Calculated properties

ordered MnGaAl<sub>0.5</sub>In<sub>0.5</sub> (#38) by r2SCAN (remark: doubtful) => θ<sub>D</sub> from the mean sound velocity 338.3 K
MnSb2S4 (P-1), N substituting for S (site 2 of 4), 1 in 16 by LDA (remark: not the ground state; doubtful: it includes the strain energy of another functional's geometry) => ΔE<sub>sub</sub> 1.16 eV
Mn<sub>5</sub>Ge (#65), (100) surface, 5.6 Å thin film by PBEsol (remark: doubtful) => magnetic moment 0.24 μ_B/atom
ZnO (Pnma), (001) surface, 7.8 Å film by HLE16 => E<sub>vac</sub> − E<sub>CBM</sub> 3.52 eV; vs measured: ZnO (P63mc): electron affinity = 4.2 eV (approximate)
Zr<sub>2</sub>TiSe<sub>6</sub> (#162) by r2SCAN+D3(BJ) => E<sub>f</sub> -1.47 eV per atom
VB3 (R-3m) by HSE06 => N(E) within ~0.2 eV of E<sub>F</sub> 0.108 states/eV per atom
LiMoOsAl (#216), (110) surface, 10.6 Å thin film by r2SCAN => work function 4.09 eV
CaZn<sub>3</sub>Ga (#107) by HSE06 => N(E) within ~0.2 eV of E<sub>F</sub> 0.348 states/eV per atom
PdNiSb (F-43m), (110) surface, 10.4 Å film by WC => work function 4.63 eV
Pd<sub>6</sub>Al<sub>5</sub> (#71), (001) surface, 6.4 Å thin film by HSE06 (remark: doubtful) => N(E) within ~0.2 eV of E<sub>F</sub> 0.322 states/eV per atom
NaIrS<sub>2</sub> (#164), (10-10) surface, 12.6 Å thin film by PBEsol => surface energy γ 0.92 J/m^2
FeBiO<sub>4</sub> (#109) by r2SCAN => E<sub>f</sub> -1.16 eV per atom